Computed values

Crystal, Space group, Functional, Formation energy [eV per atom]
BiZn₄K₄P₃, Pmm2, r2SCAN, -0.5
RhBiS, P2₁3, r²SCAN+D4, -0.5